| compound | space group | method | remark | enthalpy of formation [eV atom⁻¹] | experiment |
|---|---|---|---|---|---|
| AsGaInN | P3m1, No. 156 | DFT (PBEsol) | - | 0.17 | - |
| ferroelectric orthorhombic zirconia | - | DFT (PBEsol) | doubtful: it includes the strain energy of another functional's geometry | -3.53 | ZrO2 (phase not stated): formation enthalpy -1097.5 kJ/mol (298 K) |
| Al2Ga2InN6Sc | Cm, No. 8 | PET-OMat-S+D3(BJ) (machine-learned potential) | - | -0.98 | - |
| Ga3In3Se5Te | Cm, No. 8 | r²SCAN+D3(BJ) | - | -0.62 | - |